Computed values

crystal & space group & theory & remark & E$_{form}$ [eV per atom] \\
\hline
Ga6P5As & C222 & WC & - & -0.38 \\
Hf1 Nb1 & C2/m, #12 & PBEsol & - & 0.19 \\
Mn1 O6 Se2 & P2$_1$/c, #14 & PBE & - & -1.09 \\
Ge1 Si1 Ti1 Zr1 & Pm, #6 & PBE & doubtful: it includes the strain energy of another functional's geometry & -0.72 \\